With GGA-PBEsol, we obtain for SrCrO4 (No. 74) a hole effective mass (harmonic mean over directions) of 2.483 m_0.
With GGA-PBEsol, we obtain for CdZn5Se4S2 (P31m) a hole effective mass (harmonic mean over directions) of 0.280 m_0, a Voigt–Reuss–Hill shear modulus of 26.56 GPa, an isotropic Young's modulus in the Voigt–Reuss–Hill (VRH) scheme of 70.24 GPa, an elastic stiffness c11 of 102.4 GPa, an elastic stiffness c12 of 51.09 GPa and an elastic stiffness c13 of 40.54 GPa.
Calculations on ordered Al0.8In0.2As0.4Sb0.6 (No. 8) with vdW-DF2 yield a hole effective mass (harmonic mean over directions) of 0.141 m_0.
With WC, we obtain for ordered PbS0.2Se0.4Te0.4 (No. 12) (remark: doubtful) a hole effective mass (harmonic mean over directions) of 0.129 m_0.
With r2SCAN+rVV10, we obtain for ScSnSbTe4 (No. 8) a hole effective mass (harmonic mean over directions) of 0.496 m_0.
With rVV10, we obtain for an atomically thin sheet of ordered W0.5Mo0.5Se0.5Te1.5 (No. 31) (2 layers) (remark: doubtful) a hole effective mass (harmonic mean over directions) of 0.606 m_0.
Calculations on ScInS3 (No. 11) with r2SCAN+D3(BJ) yield a hole effective mass (harmonic mean over directions) of 0.652 m_0.
Calculations on CdSbO2F (No. 11) with LDA yield a hole effective mass (harmonic mean over directions) of 0.790 m_0.
Calculations on Ge2Bi2S2Te3 (Cm) with rev-vdW-DF2 yield a hole effective mass (harmonic mean over directions) of 0.413 m_0.
With r2SCAN+D3(BJ), we obtain for TaNb3Sn2O12 (P1) a hole effective mass (harmonic mean over directions) of 0.999 m_0 and an enthalpy of mixing ΔH_mix from the C2/c end members Ta2SnO6 and Nb2SnO6 of 0.167 meV atom⁻¹.
With GGA-PBEsol, we obtain for LaY3Hf4O14 (No. 166) (remark: doubtful) a hole effective mass (harmonic mean over directions) of 0.828 m_0.
With GGA-PBEsol, we obtain for MgBePbGeP4 (No. 82) a hole effective mass (harmonic mean over directions) of 0.198 m_0, a Voigt–Reuss–Hill shear modulus of 36.23 GPa, an isotropic Young's modulus in the Voigt–Reuss–Hill (VRH) scheme of 92.55 GPa, an elastic stiffness c11 of 102.6 GPa, an elastic stiffness c12 of 52.77 GPa and an elastic stiffness c13 of 53.39 GPa.
Calculations on Ga2GeTe (No. 122) with r²SCAN yield a hole effective mass (harmonic mean over directions) of 0.096 m_0, a Voigt–Reuss–Hill shear modulus of 33.19 GPa, an isotropic Young's modulus in the Voigt–Reuss–Hill (VRH) scheme of 82.33 GPa, an elastic stiffness c11 of 84.18 GPa, an elastic stiffness c12 of 37.81 GPa and an elastic stiffness c13 of 36.40 GPa.
With WC, we obtain for Rh4BiP3S4 (R3) a hole effective mass (harmonic mean over directions) of 0.480 m_0 and a median photon energy of the optical transitions of 2.883 eV.
Calculations on SrB2C2 (I4/mcm) with HLE17 yield a hole effective mass (harmonic mean over directions) of 0.544 m_0.
With GGA-PBEsol, we obtain for RbKMg2BiSb (No. 44) (remark: doubtful) a hole effective mass (harmonic mean over directions) of 0.454 m_0.
With GGA-PBEsol, we obtain for ordered Cs0.5Na0.5Mg0.75Cd0.25Sb (No. 8) a hole effective mass (harmonic mean over directions) of 0.564 m_0 and an enthalpy of mixing ΔH_mix from the P-3m1 end members CsNaCd2Sb2 and CsNaMg2Sb2 of 1.597 meV atom⁻¹.
With GGA-PBEsol, we obtain for NaLiInGaS4 (I-4) a hole effective mass (harmonic mean over directions) of 0.878 m_0, a Voigt–Reuss–Hill shear modulus of 13.01 GPa, an isotropic Young's modulus in the Voigt–Reuss–Hill (VRH) scheme of 35.19 GPa, an elastic stiffness c11 of 56.28 GPa, an elastic stiffness c12 of 28.74 GPa and an elastic stiffness c13 of 36.19 GPa.
With rSCAN, we obtain for ordered Cs0.5K0.5NaSe (No. 99) a hole effective mass (harmonic mean over directions) of 1.229 m_0.
With r²SCAN, we obtain for MgZn2S2Te (Imm2) a hole effective mass (harmonic mean over directions) of 0.593 m_0.
Calculations on Zn3SeTe2 (No. 9) with r²SCAN yield a hole effective mass (harmonic mean over directions) of 0.246 m_0.
Calculations on an atomically thin sheet of AcFBrI (No. 160) (2 layers) with r2SCAN+D3(BJ) yield a hole effective mass (harmonic mean over directions) of 0.746 m_0.
Calculations on In2Ga4Te3S3 (Cm) with r2SCAN+D3(BJ) yield a hole effective mass (harmonic mean over directions) of 0.686 m_0.
Calculations on ordered Ga0.5Al0.375In0.125As0.75Sb0.25 (No. 8) with HSE yield a hole effective mass (harmonic mean over directions) of 0.177 m_0.